First-principles data

formula; symmetry; system; theory; remark; result
tetragonal ZrO2; -; tungsten-for-zirconium substitution (W_{Zr}), each chemical potential set to the energy per atom of the pure element; r2SCAN with HSE06 band edges; not checked against measurements; "formation energy ΔE_f with the Fermi level at the center of the bandgap 4.41 eV; preferred defect charge q with the electron chemical potential at mid-gap 2 e"
low-density a-InGaZnO4 model with ρ = 5.53 g·cm⁻³; -; "In atom (bonded to 5 O; to 6 O without the defect; 3.86 Å from the defect) at interstitial H (charge -1; as a hydroxyl; nearest metals Ga at 2.3 Å, Ga at 2.4 Å, Ga at 3.0 Å, Ga at 3.0 Å and Ga at 3.1 Å)"; HSE06 on r2SCAN geometries; "such values missed their lab check, which had only other elements; a learned potential made the glass; metals trap two of the electrons, and in HSE06 such forms are almost never as stable as charge +1; includes a lasting rearrangement of the glass"; ¹¹⁵In nuclear quadrupole coupling constant (C_Q) 280 MHz
α-quartz SiO2; P3221; interstitial Fe, net spin 3 μB at charge -1 and 2 μB at charge -2, in a metastable form at charge -2; DD-r2SCAN; "one vibration describes it poorly; such values missed their lab check"; "S (q = -1, from the q = -2 geometry) 39; ħΩ (charge -1, -1/-2 configuration coordinate) 32 meV; ħΩ (charge -2, -1/-2 configuration coordinate) 30 meV; 0 K emission peak width (FWHM) for capture of a VBM hole by the -2 charge state 0.50 eV"
clean Ru(0001); -; ordered monolayer of the carboxylic acid C13H23F3O2 (R-COOH → RCOO* + ½ H2, R = 12,12,12-trifluorododecyl), Γ = 3.17 molecules nm⁻², 1/cell; BEEF-vdW on rev-vdW-DF2 geometries; not checked against measurements; "monolayer formation energy per molecule from the uncoated substrate and the vapor (negative values favorable) -1.81 eV; substrate workfunction (WF) before SAM deposition 5.23 eV"
amorphous HfO2 film surface with an areal OH density of 6.7/nm²; -; "reaction O-H* + HfCl4 → O-HfCl3* + HCl at a full inhibitor layer of butylamine (bound by BuNH2 + OH* → C4H10N* + H2O; 4.2 per nm²), less one molecule per cell,, at a gas pressure of 10 Pa, in a 1.19 nm² simulation cell"; transition-state theory on HSE06-D3(BJ)//r2SCAN+rVV10; "not checked against measurements; an unconfirmed saddle; one patch of a glass that a learned potential made; with estimated vibrations"; "E_a(from adsorbed state, 250 °C) in the Arrhenius rate law 1.14 eV; log k (base 10, k in s⁻¹) for the surface reaction from the adsorbed state at 250 °C 2.2; common logarithm of the rate coefficient for the reverse process (per second) at 250 °C 11.6; log10 of the reactive sticking probability at 250 °C 0.0"